Calculated properties

r²SCAN+rVV10//rev-vdW-DF2 run on dissociation of adsorbed Rh(acac)(CO)2 into adsorbed Rh(acac)(CO) and CO on Rh(211) holding 11.2 B adatoms per nm², 1.78 nm² cell, acac: acetylacetonate (remark: the same calculation in rev-vdW-DF2 missed its lab check on clean surfaces' barriers; the surface itself rearranges; the slab's lower magnetic state isn't used) finished: reaction barrier measured from the adsorbed reactant = 0.17 eV, ETS relative to the gas-phase reactant = -3.69 eV
PBEsol ΔSCF on r²SCAN+rVV10 geometries run on β-Si3N4(0001) (6.0 NH2/nm², 6.0 NH/nm²), C atom (in a molecule with no bond to the surface; bonded to 3 H and C; one of 6 alike) of intact adsorbed SiH2(NHtBu)2, coverage 0.67 per nm² (remark: not checked against measurements) finished: core-level C 1s binding-energy shift (relative to C bonded to 3 H and C in gaseous SiH2(NHtBu)2) = -1.21 eV
LAK on r²SCAN geometries run on amorphous In-Zn oxide (In:Zn = 2:1), O atom (bonded to 2 In and 2 Zn at 1.98 to 2.27 Å), defect-free, quenched sample 4 (remark: such values missed their lab check; a learned potential made the glass; the sign means little, as η is near 1) finished: electric quadrupole coupling constant C_Q of the O-17 nucleus = 2.44 MHz
r²SCAN+rVV10 run on single Cs atom on S-deficient freestanding monolayer 1T-PtS2, one S atom removed from the top surface (remark: this method missed its lab check) finished: energy of the lowest-energy site referenced to the adatom on the pristine sheet = -1.03 eV, transition-state energy for passing through the sheet, relative to an adatom on the pristine sheet = 5.62 eV
BEEF-vdW on rescaled rev-vdW-DF2 geometries run on W substituting for one Ti atom 4.2 Å beneath the Si-terminated (021) surface of C49-TiSi2, axes a < c < b (remark: the same calculation in rev-vdW-DF2 missed its lab check on pure metals; the real surface would probably be partly covered by its own adatoms) finished: W_Ti defect formation energy with chemical potentials from solid W and solid Ti = 1.36 eV, segregation energy ΔE_seg referenced to a like site 4.5 Å beneath the surface (negative values favour this site) = -0.11 eV
r²SCAN+rVV10 run on Si30B8O72 model of borosilicate glass with four B for every 15 Si, reaction Si-O + HCl → Si-Cl + H-O of one molecule with one Si-O bond, at one 1.62 Å bond picked for a low transition state, with the attacked Si bonded to 4 O, and the leaving O to 1 B and 1 Si at an angle of 136° to the bond (remark: not checked against measurements; the glass is a bond-switching model) finished: energy of the unreacted molecule adjacent to the bond vs. the isolated molecule and guest-free glass = -0.34 eV
HSE06 hybrid DFT run on wurtzite AlN [P63mc], Ca on Al's site next to Ti on Al's site, charge +1, spin 1/2, about C1 symmetry, nucleus: N with 4 Al at 1.85 to 1.90 Å, 2.79 Å from the atom with the most spin finished: ¹⁴N A-tensor eigenvalue of smallest magnitude = 0.31 MHz, ¹⁴N HFC principal value Aii (second largest in magnitude) = 0.33 MHz, A(¹⁴N) principal value (largest in magnitude) = 9.46 MHz, core-polarization contribution to the ¹⁴N isotropic hyperfine coupling constant = -2.88 MHz
r2SCAN meta-GGA run on zircon-type ZrSiO4, Pd_Si finished: nearest-neighbour Pd–O distance, charge state +2 = 1.82 angstrom, off-center distance of the Pd dopant, charge state +2 = 0.03 angstrom, nearest-neighbour Pd–O distance, charge state +1 = 1.83 angstrom, off-center distance of the Pd dopant, charge state +1 = 0.05 angstrom, nearest-neighbour Pd–O distance, charge state 0 = 1.84 angstrom, off-center distance of the Pd dopant, charge state 0 = 0.17 angstrom
r²SCAN ΔSCF on r²SCAN+rVV10 geometries run on hydroxylated w-ZnO(0001) with a bridging OH coverage of 5.6 nm⁻², surface O atom (bonded to H and 2 Zn; accepting an H bond from O; 0.3 Å above the adsorbate-free surface's top heavy atom) beside reacted HCl (split into Cl (on Zn) and H (on O)), coverage 0.92 per nm² (remark: its lab check passed, but had no case like this; the slab has an unscreened polarization field; other products may be lower) finished: O 1s final-state shift vs. the substrate line = 1.14 eV
RPBE run on a single Ti adatom on Ni(111) under 1.5% of biaxial compression finished: d_min(adatom–Ni) at the lowest-energy adsorption site = 2.22 angstrom, adatom height at the lowest-energy site, relative to the outermost atom of the clean surface = 1.65 angstrom, Bader charge at the most stable site = 1.06 e, abs(ms) of the adatom from Hirshfeld partitioning, lowest-energy adsorption site = 0.40 μ_B, E(hcp) − E(fcc) = -0.074 eV
r²SCAN+rVV10//rev-vdW-DF2 run on OH adsorbed on Al/Cu-terminated θ-CuAl2(101) (remark: the same calculation in rev-vdW-DF2 missed its lab check) finished: formation energy referenced to gas-phase H2O and H2 = -1.37 eV
HSE06 hybrid DFT run on β-Ga2O3 [C2/m], Mg on Ga's site next to Sn on Ga's site, charge +1, spin 1/2, on the Ga site with 6 O at a mean 2.00 Å and the Ga site with 6 O at a mean 2.00 Å, about C1 symmetry, nucleus: O with 3 Ga at 1.85 to 1.93 Å, 2.76 Å from the atom with the most spin finished: isotropic hyperfine interaction with the oxygen-17 nucleus = -5.14 MHz, A_dip(¹⁷O) (A∥ = A_iso + 2A_dip) = -6.00 MHz, eQV_zz/h at the ¹⁷O nucleus = 6.65 MHz, ηQ = 0.13, net unpaired spin inside the atomic Voronoi polyhedron = 0.031 electrons, net s-electron spin within the atom's projector augmented-wave sphere = 0.001 electrons
TASK run on P_Si–H near the SiO2-on-Si(001) interface, model 3, 7.7 Å into the Si from interface 1 (remark: one site in one model; the passivant doesn't stay bonded at the defect; its depth differs with its charge; the same calculation in HSE06 missed its lab check) finished: (+2/0) charge transition level above the Si VBM = 0.05 eV
rev-vdW-DF2 run on OH-terminated amorphous InGaZnO4 (6.9 OH nm⁻²), band of the bend of OH bonded to Al and In (the higher in wavenumber of 2 such; one mode per cell) at the reacting site before the step O-AlCl2* + H2O → O-AlCl(OH)* + HCl (earlier: AlCl3 monomer binds at O-H and loses Cl as HCl), 1.2 nm² cell (remark: not checked against measurements; one small patch, and a learned potential made the glass) finished: out-of-plane IR intensity per cell = 6.1 km/mol
harmonic transition-state theory on r²SCAN+rVV10//rev-vdW-DF2 run on bond-breaking step SiH(CH3)3* → Si(CH3)3* + hydrogen adatom on molybdenum (110) with a preadsorbed (CH3)3CN density of 2.9 nm⁻², 1.75 nm² cell (remark: the same calculation in rev-vdW-DF2 missed its lab check on clean surfaces' barriers; the saddle is mainly another motion than the bond's breaking; may be too fast, as any rise to the separated fragments isn't counted) finished: log10 of the forward rate constant in s⁻¹ at 200 °C = 7.0, log10 of the forward rate constant in s⁻¹ at 300 °C = 7.6, log10 of the forward rate constant in s⁻¹ at 400 °C = 8.0
r2SCAN meta-GGA run on 4H-SiC [P63mc], Ge on Si's site next to a vacancy of C, in its lowest form at each charge (remark: not checked against measurements) finished: lowest principal value of the defect elastic dipole, q = +1, Fermi energy at the valence-band maximum (expansion positive) = -3.4 eV, intermediate principal value of the elastic dipole tensor (positive = expansive) for charge state +1, Fermi level at the VBM = -0.2 eV, largest eigenvalue of the defect force-dipole tensor at charge +1, with the Fermi level at the valence band edge (positive when the defect expands the lattice) = 9.6 eV
r²SCAN ΔSCF on r²SCAN+rVV10 geometries run on HfO2(-111) (monoclinic, hydroxylated, 2.3 terminal OH + 2.3 bridging OH + 2.3 H2O per nm²), Mg atom (in C5H5Mg; bonded to 5 C, and to 3 O of the surface) of the adsorbed product of the step O-H* + MgCp2 → O-Mg(C5H5)* + CpH, coverage 0.76 per nm² (remark: not checked against measurements; the product may have lower forms) finished: core-level Mg 2p3/2 binding-energy shift relative to Mg bonded to 10 C in gaseous MgCp2 = -1.70 eV, initial-state part of the Mg 2p3/2 shift (relative to Mg bonded to 10 C in gaseous MgCp2) = -0.89 eV, final-state (screening) part of the Mg 2p3/2 shift (relative to Mg bonded to 10 C in gaseous MgCp2) = -0.81 eV
r²SCAN ΔSCF on r²SCAN+rVV10 geometries run on hydroxylated monoclinic ZrO2(-111), with 4.5 bridging OH per nm², F atom (bonded to S, and to Zr of the surface) of intact adsorbed SF6, coverage 0.75 per nm² (remark: not checked against measurements; less sure, as electrons probably drifted into a level that the hole pulls down) finished: F 1s BE shift (reference: F attached to S in SF6 vapor) = -1.16 eV, final-state contribution to the F 1s core-level shift relative to F bonded to S in gas-phase SF6 = -1.62 eV
r²SCAN+rVV10 run on vitreous SnO2, one triplet O2 molecule, at one cell's bottleneck, in a ring of 6 Sn and 6 O atoms, centred 1.28 Å from the nearest atom of the undisturbed glass, closest contact O to O 2.15 Å (remark: not checked against measurements; a learned potential made the glass; bonds of the glass change; the search can miss sites where the gas takes an electron or reacts; a lower path may be missing; the top is approximate, as no saddle converged) finished: ETS − E_gas for permeation (TS: highest point of the easiest path through the glass, gas: free-gas reference state) = 4.11 eV, percolation barrier for diffusion through the glass, measured from the deepest site = 2.45 eV, ZPVE contribution to the permeation energy barrier = 0.07 eV
DD-PBE0 on HSE06 geometries run on α-aluminum(III) oxide [R-3c], La_Al–O_i pair, charge +2, spin 1, about C1 symmetry, nucleus: Al with 5 O at 1.78 to 2.02 Å, 2.26 Å from the atom with the most spin (remark: the isotropic part lacks core polarization) finished: a_iso(²⁷Al) = -11.2 MHz, ²⁷Al anisotropic hyperfine constant b (A∥ = a + 2b) = 0.27 MHz
r²SCAN+rVV10//rev-vdW-DF2 run on the reaction Hf(N(CH3)2)3(Cp)* + H* → Hf(N(CH3)2)2(Cp)* + HN(CH3)2* on Si-terminated HfSi(210) (axes b < c < a) (remark: the same calculation in rev-vdW-DF2 missed its lab check; only an estimate, as no saddle converged) finished: activation barrier from reactants adsorbed at infinite separation = 1.66 eV
HSE06 hybrid DFT run on tetragonal SrTiO3 [I4/mcm], Zn on Ti's site, net spin 1 μB at charge -1 and 0 μB at charge -2 (remark: one charge is never the lowest (negative U); depends on the cell's size; the host itself traps this carrier about as well; may include a distortion of the host itself) finished: double acceptor level (1-/2-) above Ev = 0.32 eV, double acceptor level (1-/2-) below Ec = 3.03 eV
r²SCAN+rVV10 on rescaled rev-vdW-DF2 geometries run on Rh in place of one Nb atom 0.7 Å below the Si-terminated NbSi2(10-12) surface (remark: the same calculation in rev-vdW-DF2 missed its lab check on pure metals) finished: Rh_Nb defect formation energy with chemical potentials from solid Rh and solid Nb = -0.29 eV, segregation energy ΔE_seg referenced to a like site 4.1 Å beneath the surface (negative values favour this site) = -1.28 eV
r²SCAN+rVV10 run on clean Y2O3(111) surface of the bixbyite phase, ligand transfer O* + SO2Cl2 → O-SO2Cl* + Cl*, which hands Cl to a top Y atom (originally bonded to 5 O), 1.94 nm² cell finished: r(Cl–Y) for the newly formed bond, product = 2.90 angstrom, r(S–O) for the newly formed bond, product = 1.50 angstrom
r2SCAN meta-GGA run on rhodium aluminide (RhAl) [Pm-3m], yttrium diffusion via vacancies, on Rh's site, paired with a vacancy of Rh (remark: not checked against measurements; may not be converged with the cell's size) finished: impurity–vacancy binding energy (positive if attractive) = 0.38 eV
r2SCAN meta-GGA run on amorphous indium gallium zinc oxide with an atomic ratio of In:Ga:Zn = 3:1:1, O atom (bonded to 1 In, 1 Ga and 1 Zn; 3.17 Å from the defect) at an O vacancy holding two H (charge 0; as two H on metals; the missing O was bonded to 2 In and 1 Ga; nearest metals In at 1.8 Å, Ga at 2.0 Å, In at 2.9 Å, Zn at 3.1 Å and In at 3.3 Å) (remark: not checked against measurements; a learned potential made the glass; includes a lasting rearrangement of the glass; with the core hole its sign may differ) finished: O 1s binding energy shift in the initial-state approximation, relative to the O mean in the pristine film = -0.08 eV, initial-state O 1s core-level binding energy shift relative to the same atom in the defect-free structure = -0.24 eV
harmonic transition-state theory on rev-vdW-DF2 run on reaction Ir(EtCp)(CO)2* → Ir(cyclo[C(CHCH3)CHCHCHCH])(CO)2* + H* on Ir(111) precovered with 5.6 CO per nm², 1.61 nm² cell (remark: this method missed its lab check on clean surfaces' barriers; any barrier to entering the layer is left out; may be too fast, as any rise to the separated fragments isn't counted) finished: log10 of the reactive sticking coefficient at 300 °C, neglecting site blocking by the layer = 0.0
HISS run on H at an interstitial site near the interface between the WSe2 monolayer and its amorphous HfO2 overlayer, 0.4 Å into the monolayer WSe2 from interface 2, bonded to 1 O at charge +1, bonded to 1 Hf at charge -1, Fermi level at the VBM of monolayer WSe2, against H2 molecules (remark: one site in one model; not checked against measurements) finished: defect formation energy in charge state 0 = 2.01 eV, defect formation energy in charge state -1 = 2.83 eV
DFT (PBEsol) run on OH-terminated α-cristobalite SiO2(101) with 4.9 single Si-OH groups per nm², band of the O-H stretch of weakly hydrogen-bonded OH bonded to Si (the lower in wavenumber of 2 such; one mode per cell) at the reacting site before the step O-SiMe3* + ZrCl4 → O-ZrCl3* + SiMe3Cl (earlier: SiMe3(NMe2) binds at O-H and loses NMe2 as HNMe2), 1.6 nm² cell (remark: not checked against measurements) finished: out-of-plane IR intensity per cell = 11 km/mol
TASK run on an N dangling bond (backed by two Si) with S in place of the N near the interface of Si2N2O on Si(001), 0.4 Å into the amorphous Si2N2O from interface 1 (remark: one site in one model; one charge is only metastable; the defect moves or rebonds away from this site; the same calculation in HSE06 missed its lab check) finished: (+2/0) charge transition level above the Si VBM = -0.51 eV
r2SCAN meta-GGA run on gallium mononitride (GaN) [P63mc], P_N at the perfect basal screw dislocation, Burgers vector 1/3⟨11-20⟩, line along ⟨11-20⟩, core structure: shuffle set, in the middle of a six-membered ring, one defect per 12.7 Å of line (remark: this method missed its lab check in Si) finished: binding energy to the dislocation in charge state 0 (positive = attractive) = 1.05 eV, binding energy to the dislocation in charge state +1 (positive = attractive) = 1.55 eV
r2SCAN meta-GGA run on one fluorine atom introduced into the amorphous Ru70Ta30 structure, mean over cells, without zero-point energy (remark: not checked against measurements; the glass itself settled at a site, which makes this unsure; a most stable site has a host atom moved to another place, and a lower one may have been missed; a learned potential made the glass) finished: energy of solution per solute atom at the most favorable site with respect to gas-phase F2 = -1.98 eV